First-principles data

With HISS + one-dimensional multiphonon theory with HSE06 coupling, we obtain for interstitial B in monoclinic HfO2 [P21/c] (net spin 0 μB at charge +1 and 1 μB at charge 0) (remark: one charge is never the lowest (negative U); from an extrapolated curve; near or past the s-wave limit, so it only shows fast capture; such values missed their lab check badly, and real capture can be far faster) an electron capture cross section by direct multiphonon emission at 300 K for the defect in charge state +1 of 6.2e-13 cm². Calculations on hydrogen at an interstitial site (H(i)) in 4H-SiC (spin magnetic moments of 0 and 1 μB in charge states +1 and 0, respectively) with r2SCAN + one-dimensional multiphonon theory with HSE06 coupling (remark: a lower electronic state was found; one charge is never the lowest (negative U); one vibration describes it poorly; such values missed their lab check badly, and real capture can be far faster) yield a σ_p(T = 300 K) for direct multiphonon capture of a hole at a defect of charge 0 of 6.3e-17 cm². With DD-r2SCAN + one-dimensional multiphonon theory with HSE06 coupling, we obtain for an antimony-for-nitrogen substitution (Sb(N)) in β-Si3N4 [P63/m] (N site with 3 Si ligands, mean bond length 1.74 Å, net spin moment 0 μB when the charge is -2 and 1 μB when it is -3) (remark: it has rearranged away from the named sites; one charge is never the lowest (negative U); the repulsion is overstated; depends on where the coupling is taken; such values missed their lab check badly, and real capture can be far faster) an electron capture cross section by direct multiphonon emission at 300 K for the defect in charge state -2 of 3.1e-19 cm². With r2SCAN + one-dimensional multiphonon theory with HSE06 coupling, we obtain for a germanium-vacancy complex (Ge(Si)–V(Si)) in Si (net magnetization 0 μB (q = 0), 1 μB (q = -1), metastable geometry for q = -1) (remark: the spin is unsure; the carrier changes its orbital on the way; from an extrapolated curve; such values missed their lab check badly, and real capture can be far faster) an electron capture cross section by direct multiphonon emission at 300 K for the defect in charge state 0 of 2.4e-15 cm². Calculations on interstitial F next to interstitial H in InGaZnO4 [P2/m] (with its cations ordered, net spin 1 μB at charge +1 and 0 μB at charge 0) with HISS + one-dimensional multiphonon theory with HSE06 coupling (remark: the same atoms are lower as another defect; other routes probably dominate; such values missed their lab check badly, and real capture can be far faster) yield an electron capture cross section by direct multiphonon emission at 300 K for the defect in charge state +1 of 8.9e-20 cm² and a σ_p(T = 300 K) for direct multiphonon capture of a hole at a defect of charge 0 of 1e-16 cm². Calculations on a nitrogen-on-aluminum antisite defect (N(Al)) in aluminum nitride AlN (net magnetization 0 μB (q = 0), 1 μB (q = -1), metastable geometry for q = 0) with r2SCAN + one-dimensional multiphonon theory with HSE06 coupling (remark: a lower electronic state was found; such values missed their lab check badly, and real capture can be far faster) yield an electron capture cross section by direct multiphonon emission at 300 K for the defect in charge state 0 of 4.1e-24 cm². Calculations on Ge on N's site in wurtzite GaN [P63mc] (net spin 0 μB at charge +5 and 1 μB at charge +4, in a metastable form at charge +5) with HISS + one-dimensional multiphonon theory with HSE06 coupling (remark: it has rearranged away from the named sites; the same atoms are lower as another defect; one charge is never the lowest (negative U); an unsure charge correction; the repulsion is overstated; such values missed their lab check badly, and real capture can be far faster) yield a σ_p(T = 300 K) for direct multiphonon capture of a hole at a defect of charge +4 of 1.7e-24 cm². With HISS + one-dimensional multiphonon theory with HSE06 coupling, we obtain for the antimony–vacancy pair (E center) (Sb(Ge)–V(Ge)) in Ge (spin magnetic moments of 1 and 0 μB in charge states -2 and -3, respectively) (remark: other routes probably dominate; such values missed their lab check badly, and real capture can be far faster) an electron capture cross section by direct multiphonon emission at 300 K for the defect in charge state -2 of 1e-17 cm². Calculations on S on O's site in α-Al2O3 [R-3c] (net spin 1 μB at charge +3 and 0 μB at charge +2, in a metastable form at charge +3) with HISS + one-dimensional multiphonon theory with HSE06 coupling (remark: one charge is never the lowest (negative U); the repulsion is overstated; depends on where the coupling is taken; such values missed their lab check badly, and real capture can be far faster) yield a σ_p(T = 300 K) for direct multiphonon capture of a hole at a defect of charge +2 of 1.5e-20 cm².